The reaction O-H* + Ru(EtCp)2 → O-Ru(EtCp)* + EtCpH (Ru(EtCp)2 = bis(ethylcyclopentadienyl)ruthenium) at a full inhibitor layer of (diethylamino)trimethylsilane (bound by SiMe3(NEt2) + H* → SiC3H9* + C4H11N; 2.8 per nm²), less one molecule per cell, on a-SiO<sub>2</sub> slab with 4.1 surface OH per nm² (1.45 nm² surface unit cell) was studied in rev-vdW-DF2//r²SCAN+rVV10 (remark: not checked against measurements; one patch of a glass that a learned potential made; the slab has a lower form), where its transition-state energy referenced to the reactants at infinite separation equals 1.63 eV, its activation barrier from the adsorbed state equals 2.38 eV, its energy change of reaction from isolated reactants to adsorbed products equals 0.87 eV and its ΔE<sub>rxn</sub> (separated reactants → separated products) equals 1.96 eV.